First-principles data

Compound & System & Theory & Remark & E_seg (best site, relative to the matching site in bulk RuAl, negative if bound) [eV] \\
\hline
RuAl bicrystal (CsCl structure type) with Al atoms replaced by Si at its Σ9 (221)[1-10] symmetric tilt boundary & 1.25 at/nm² of solute & r²SCAN & not checked against measurements & -0.32 \\